Simulation summary

When AgIn2 (Fm-3m) is calculated with r2SCAN, the bulk modulus B0 is 55 GPa. When Mg(ClO4)2 (P21/c) is calculated with r²SCAN+rVV10, the bulk modulus B0 is 38 GPa. When Nb3S4 (P63/m) is calculated with r²SCAN+rVV10, the bulk modulus B0 is 99 GPa. When Gd2W2O9 (P21/c) is calculated with r²SCAN+U, the bulk modulus B0 is 133 GPa. When CaIr2O6 (P-31m) is calculated with r2SCAN, the bulk modulus B0 is 112 GPa. When CsAu3Ga2 (Pnma) is calculated with r2SCAN, the bulk modulus B0 is 64 GPa. When PuCuAl (Imma) is calculated with r2SCAN, the bulk modulus B0 is 82 GPa. When CaGe (Cmcm) is calculated with PBEsol, the bulk modulus B0 is 51 GPa.